Simulation summary

MnBiO4 [I41/amd], (110) surface, 7.7 Å film
functional: HISS
work function φ: 7.30 eV

La2NiAl4Ge2 [I4/mmm], (100) surface, 4.2 Å film
functional: HISS+SOC
work function φ: 3.78 eV

Hf1 Te1(11-20) [#187], thickness t = 5.5 Å
functional: r2SCAN+SOC
work function φ: 3.71 eV

Au3 Lu1(1 0 0) [#59], thickness t = 9.8 Å
functional: DFT-PBEsol
work function φ: 4.32 eV

AgCuSb [I4/mmm], (100) surface, 8.3 Å film
functional: DFT (r2SCAN)
work function φ: 4.38 eV

Pt1 S2 Se2 Ta1 [#8], freestanding sheet, 1L
functional: HSE12s
remark: doubtful
work function φ: 4.76 eV

Ag4 Sn1(1 1 0) [#87], thickness t = 13.8 Å
functional: DFT-PBEsol
work function φ: 4.17 eV

Co3PtPd2, (100) film, about 11 Å thick (on the ordered crystal's own axes), with Ni for the outermost Pd
functional: DFT-PBEsol
work function φ: 4.73 eV

Au1 Ba1 O2(1 1 0) [#12], thickness t = 14.7 Å
functional: DFT-PBEsol
work function φ: 5.30 eV

Mg1 Pd2 Sc3(1 1 0) [#123], thickness t = 4.7 Å
functional: r2SCAN+D3(BJ)-ATM
work function φ: 3.56 eV

Pd1 Sn2 Sr1 Zn1(1 0 0) [#129], thickness t = 9.1 Å
functional: r2SCAN+D3(BJ)
work function φ: 3.95 eV

Sc2BiSbTe6, Br substituting for Te (site 1 of 6) in a sheet, 1 in 12
functional: DFT-PBEsol
remark: doubtful
work function φ: 4.48 eV

Sc4HfN4 [R-3m], (10-11) surface, 11.0 Å film
functional: DFT-PBEsol
work function φ: 3.45 eV

B1 Hf3 Se3(0 1 0) [#11], thickness t = 5.3 Å
functional: DFT (r2SCAN)
work function φ: 4.28 eV

ordered Cs0.5Na0.5CdSb(11-20) [#164], thickness t = 7.3 Å
functional: DFT-PBEsol
work function φ: 3.60 eV

Ba3LaO4 [Pmn21], (110) surface, 11.5 Å film
functional: DFT-PBEsol
work function φ: 2.13 eV